rock salt GaN with P on 4.17% of the anion sites, stress-free, Ga48P2N46 cell / LDA (remark: not checked against measurements) / lattice parameter a 4.343 Å
non-crystalline In-Zn oxide of metal composition In:Zn = 1:1, O atom (bonded to 2 In and 2 Zn; 2.58 Å from the defect) at an O vacancy (charge +2; the missing O was bonded to 3 In and 1 Zn; nearest metals In at 2.0 Å, Zn at 2.2 Å, In at 2.4 Å, In at 2.5 Å and In at 3.5 Å) / HSE06 on r²SCAN geometries (remark: such values missed their lab check; a learned potential made the glass) / ¹⁷O quadrupolar coupling constant C_Q 2.77 MHz